Within BEEF-vdW, Ti5Si2N3 in Immm is found to have a volume of 12.3 Å³/atom.

Within DFT-PBEsol, TaRu2In in Fm-3m is found to have a volume of 15.6 Å³/atom.